Simulation summary

Q: What does DD-PBE0 on HSE06 geometries give for Al on Zr's site next to Ta on Zr's site in monoclinic ZrO2 in P21/c (charge -1, spin 1/2, about C1 symmetry, nucleus: Zr with 7 O at 2.06 to 2.34 Å, 3.24 Å from the atom with the most spin) (remark: not checked against measurements)?
A: The quadrupole coupling eQVzz/h of ⁹¹Zr is 23.7 MHz.